At the DFT-HSE06 level, ordered In0.5Al0.5F3 in R-3, #148 shows a calculated lowest direct bandgap of 7.86 eV. According to DFT-r2SCAN, C1 Mn12 P23 in P1, #1 has a volume of 13.5 Å^3/atom. At the DFT-HSE06 level, Ti3Fe3AlSb3 in Imm2 shows a calculated lowest direct bandgap of 1.38 eV and a calculated band gap with SOC of 1.28 eV. At the the study of a defect (r2SCAN+rVV10, against HSE06's band edges) level, P_S in Al1 I1 S1 in Pca2_1, #29 shows a defect formation energy E_f (E_F at midgap, most favorable chemical potentials) of 0.94 eV.